| crystal | space group | case | method | result | experiment |
|---|---|---|---|---|---|
| ZrIn | #123 | - | r²SCAN | V/N 22 Å^3/atom | - |
| KSrBi | #194 | - | r²SCAN | calculated E_g 0.3 eV | - |
| CaTaN2 | #166 | - | r²SCAN | lowest principal plasma energy 3.94 eV; solar-weighted absorptance of a planar surface 50 %; quasi-static Q_LSPR (−ε_1/ε_2) at 633 nm 0.00; power reflection coefficient at 633 nm 24 %; reflectance difference between polarizations at 633 nm 14 points; intermediate-to-maximum principal plasma frequency ratio 1 | - |
| Lu2IrPd | #139 | - | r²SCAN | phonon-limited resistivity at room temperature along the most conductive direction (r2SCAN) 6.31 uOhm cm; resistivity ratio of the least conductive to the most conductive direction at the r2SCAN level 1.03; ρ_ph(77 K) from Ziman's formula with r2SCAN 1.33 uOhm cm; r2SCAN relative temperature coefficient of the electron-phonon resistivity, d(ln ρ)/dT, at room temperature 0.344 % per K; r2SCAN Drude scattering time τ at room temperature 26.0 fs; Drude plasma frequency calculated with r2SCAN 5.41 eV | - |
| BeS2 | #122 | - | LDA | inverse absorption coefficient α⁻¹ at 30.4 nm from time-dependent density functional theory 259.2 nm; inverse absorption coefficient α⁻¹ at 58.4 nm from time-dependent density functional theory 15.5 nm; TDDFT reflectance at 30.4 nm 0.33 %; TDDFT reflectance at 58.4 nm 14.4 %; optical penetration depth at 30.4 nm divided by that at 58.4 nm 16.7 | - |
| Hg2BOF3 | #62 | - | r²SCAN+rVV10 | E_form -2.0 eV per atom | - |
| V2Ga5 | #127 | - | r²SCAN | largest atom-resolved magnetic moment 1.74 Bohr magnetons; magnetic polarization J 0.00 T; spin polarization ratio at the Fermi energy (absolute value) 0.0 %; E(lowest non-FM order) − E(FM) -125 meV per magnetic atom | - |
| Ag5O2 | #166 | - | r²SCAN | mass density 7.03 g/cm^3; energy relative to the most stable decomposition products 167 meV/atom; E_coh 2.83 eV per atom; DOS at E_F 0.37 per eV per atom | - |
| LiAgNb2O6 | #146 | - | at 0 K, r²SCAN+rVV10 | maximum r_ij^S 29.19 pm/V; clamped (n³r)_max 361.2 pm/V; largest clamped electro-optic figure of merit n³r/ε with ε along the field 12.00 pm/V | - |
| Na3PbF6 | #146 | - | rev-vdW-DF2 | V/N 15 Å^3/atom | - |
| HgIn2Te4 | #121 | - | HSE06 | calculated lowest direct bandgap 1.20 eV | band gap = 0.9 eV (defect stannite, single crystal, 300 K, direct, E perpendicular to c, electroreflectance) |
| KLuHfSe4 | #10 | - | r²SCAN | V/N 30 Å^3/atom | - |
| CsZnAlF6 | #74 | - | r²SCAN | mass density 4.34 g/cm^3; energy relative to the most stable decomposition products -39 meV/atom; E_coh 4.56 eV per atom | - |
| LuAlB2O6 | #15 | temperature: 300, grain: 20 | Boltzmann equation in r²SCAN | κ_l,avg (300 K, phonon BTE, r2SCAN) 11.20 W m-1 K-1; lattice thermal conductivity along the least conductive direction at room temperature (BTE, r2SCAN) 10.01 W m-1 K-1; lattice thermal conductivity anisotropy ratio κ_max/κ_min at room temperature (BTE, r2SCAN) 1.21; average relative linewidth ⟨Γ/ω⟩ at room temperature from the r2SCAN phonon Boltzmann equation 1.2 %; relative coherence contribution to the lattice thermal conductivity at room temperature (BTE, r2SCAN) 5 %; lattice thermal conductivity κ_L at room temperature with 20 nm grains (r2SCAN) 4.3 W m-1 K-1 | - |
| TiMoTc2 | #225 | - | PBEsol with the coupling to phonons | Sommerfeld constant γ 4.13 mJ/(mol K²) | - |
| ordered Mg0.75Zn0.25O | #31 | - | r²SCAN | mass density 3.56 g/cm^3; energy relative to the most stable decomposition products 82 meV/atom; E_coh 4.80 eV per atom | - |